Calculated properties

hydroxylated monoclinic HfO2(-111), with 2.3 terminal OH and 2.3 bridging OH per nm², reaction O-H* + AlHMe2 → O-AlMe2* + H2 (first ligand exchange), 1.31 nm² cell
functional: r²SCAN+rVV10
ΔZPE‡ relative to the adsorbed pre-reaction complex: -0.12 eV
ΔZPE (separated reactants → transition state): 0.01 eV
ZPE correction to the pre-reaction adsorption energy: 0.12 eV
change in zero-point energy from isolated reactants to isolated products: -0.10 eV

diamond cubic Si (space group Fd-3m), Ga on Si's site next to Te on Si's site, charge 0, spin 1/2, about C3v symmetry, nucleus: Si with 4 Si at 2.35 to 2.36 Å, 3.65 Å from the atom with the most spin, mean of 6 alike
functional: DD-PBE0 on HSE06 geometries
remark: the cell is far too small for this state; sensitive to the k-mesh
local spin population from Voronoi analysis: 0.011 electrons

germanium (space group Fd-3m), mode I cleavage on (100)
functional: r2SCAN meta-GGA
remark: this method missed its lab check; leaves out plastic flow and lattice trapping
ideally brittle (Griffith) mode I toughness, minimised over crack front orientation: 0.52 MPa m^0.5
highest mode-I Griffith critical stress intensity KG among all crack-front directions: 0.53 MPa m^0.5

free-standing brookite TiO2(001) slab with 6 cation layers, indexed on a 9.2 × 5.4 × 5.1 Å cell, with 1 × (O replaced by 2 Cl) on each face per 50 Å² cell
functional: r²SCAN+rVV10
remark: not checked against measurements; the k-mesh can miss a band edge
bulk-referenced electron affinity (average of the two surfaces): 5.81 eV

ZnInGaO4 (space group R3m), Ir on Zn's site, ordered model, charge +3, no free-carrier scattering, 1e20 defects/cm³, averaged over directions
functional: PBEsol (partly with r²SCAN force constants) + T-matrix and Boltzmann transport
remark: the same calculation in r2SCAN missed its lab check on dopants that give free carriers; the real, disordered material conducts heat much less well
LTC at 300 K with the defect modelled solely by its mass difference ΔM: 17.5 W/(m K)

[Ce(C2H4NO2)2(OH)(H2O)3](aq), dodecahedral, doublet, ligand bound by 2 amine N and 2 carboxyl O; ligand, in any protonation state: glycinate
functional: ωB97M-V/SMD//B3LYP-D4 with no outer waters
highest occupied orbital eigenvalue εH: -8.186 eV
E_LUMO (possibly a diffuse state): 0.426 eV
solvation energy ΔE_solv in implicit solvent: -292.5 kJ/mol
net dipole moment: 21.26 D

reaction Ru(MeCp)2* + O* → Ru(cyclo[C(CH2)CHCHCHCH])(MeCp)* + OH* on Ru(0001) precovered with 7.5 O per nm², 1.59 nm² cell
functional: optB88-vdW//rev-vdW-DF2
remark: the same calculation in rev-vdW-DF2 missed its lab check on clean surfaces' barriers; the clean surface's cell may differ in width
ETS(covered) − ETS(clean), both relative to the gas phase: 0.52 eV

Q³ α-cristobalite SiO2(101) surface (4.9 SiOH nm⁻²), band of the Si-O stretch of OH bonded to Si (mixed with the motion of the slab's own bonds; the lower in wavenumber of 2 such; one mode per cell) at the reacting site after the step O-Hf(C5H5)(NMe2)2* → O-HfH(C5H5)(NMe2)* + MeN=CH2 (earlier: HfCp(NMe2)3 binds at O-H and loses NMe2 as HNMe2), 1.6 nm² cell
functional: DFT (PBEsol)
remark: not checked against measurements; the product may have lower forms
integrated IR absorption intensity per cell, polarised along the surface normal: 46 km/mol

m-zirconium dioxide, H_i-Si_Zr associate, charge 0, spin 1/2, about C1 symmetry, nucleus: O with 1 Si at 1.64 Å and 2 Zr at 2.16 to 2.17 Å, 1.64 Å from the atom with the most spin
functional: r²SCAN on HSE06 geometries
remark: this charge is never the stable one
nuclear quadrupole coupling constant of ¹⁷O: 2.21 MHz
local spin population from Voronoi analysis: 0.032 electrons

amorphous oxide with a metal composition of In:Ga:Zn = 1:3:6, O atom (bonded to 1 Ga and 2 Zn; 2.96 Å from the defect) at an O vacancy (charge +2; the missing O was bonded to 1 In, 1 Ga and 2 Zn; nearest metals Ga at 2.2 Å, Zn at 2.2 Å, Zn at 2.3 Å, In at 2.5 Å and Zn at 2.9 Å)
functional: LAK on r²SCAN geometries
remark: such values missed their lab check; a learned potential made the glass
¹⁷O NMR quadrupolar coupling parameter C_Q: 4.93 MHz

hexagonal lanthana (space group P-3m1), Al_La-Al_La associate, charge 0, Ci but nearly C2h symmetry, atom: the other of the defect's two Al, with 4 O and 1 Al as neighbours
functional: r2SCAN meta-GGA
Einstein frequency along the stiffest axis (all other atoms fixed): 539 cm⁻¹
Einstein wavenumber along the intermediate principal axis (all other atoms fixed): 527 cm⁻¹
single-atom vibrational frequency in the softest direction with all other atoms frozen: 405 cm⁻¹

gas-phase oxidative addition MoHCp(CO)2 + Si2H6 → MoH(SiH3)2Cp(CO)2
functional: ωB97M-V//ωB97X-D3(BJ)
Eckart tunnelling factor κ at 100 °C for the highest TS: 1
Eckart tunnelling factor κ at 200 °C for the highest TS: 1
Eckart tunnelling factor κ at 300 °C for the highest TS: 1
Eckart tunnelling factor κ at 400 °C for the highest TS: 1

CaF2 (space group Fm-3m), Ag migration by the interstitial mechanism, path: the lowest for long-range travel, charge 0
functional: HSE06 hybrid DFT
remark: the supercell may bias an open shell's anisotropy; not checked against measurements
biaxial strain sensitivity of the activation energy for migration, (001) plane, tension positive, signed minimum over orientations: -12 meV/%
strain derivative of the migration barrier for biaxial strain in the (001) plane (tensile positive), maximum over orientations: -5 meV/%
lower limit over orientations of the slope of hopping barrier versus tensile strain, uniaxial loading along [110]: -44 meV/%
highest change in migration barrier per unit tensile strain over all orientations, uniaxial stress along [110]: 43 meV/%

3C-silicon carbide, Mg_Si, 3C polytype, charge 0, spin 1, about C3v symmetry, nucleus: C with 4 Si at 1.88 to 1.89 Å, 2.92 Å from the atom with the most spin, mean of 6 alike
functional: HSE06 hybrid DFT
carbon-13 contact hyperfine coupling: 5.20 MHz
axial component b of the carbon-13 hyperfine tensor (A∥ = a + 2b): 2.67 MHz
local spin population from Voronoi analysis: 0.047 electrons
s-orbital spin population in the atom's PAW sphere: 0.002 electrons
spin-up minus spin-down p occupation in the atom's PAW sphere: 0.028 electrons

o-ZrO2 (Pca2_1) anion-codoped with N (1.56% of the anion sites) and H (1.56% of the anion sites), stress-free, Zr32O62NH cell, lowest unconstrained path found for polarization reversal in 32 formula units
functional: r²SCAN+rVV10
saddle-point volume per cation site: 33.97 Å^3
theoretical band gap (at the transition state): 4.2 eV

amorphous oxide with a metal composition of In:Ga:Zn = 3:1:1, O atom (of a hydroxyl; neighbours In at 2.18 Å (which has 6 O), In at 2.23 Å (5 O), In at 2.32 Å (5 O); H at 0.998 Å; 1.0 Å from the defect) at interstitial H (charge +1; as a hydroxyl; nearest metals In at 2.6 Å, Ga at 2.7 Å, In at 2.7 Å, In at 2.9 Å and In at 3.0 Å), 1 eV broadening, energy scale calibrated to ZnO's measured peak
functional: LAK with a full core hole on r²SCAN geometries
remark: such values missed their lab check; a learned potential made the glass
oxygen K-edge XAS onset (0.25 Mb cross-section threshold): 533.33 eV
centroid energy of the O K-edge absorption spectrum between 528 and 548 eV: 539.52 eV
O K-edge XAS peak position (1st of 2 peaks): 534.6 eV
O K-edge NEXAFS peak energy (2nd peak out of 2): 539.6 eV